With HSE06, we obtain for Cd4Hg2Se2Te3S (C2) a computed band gap of 0.9 eV.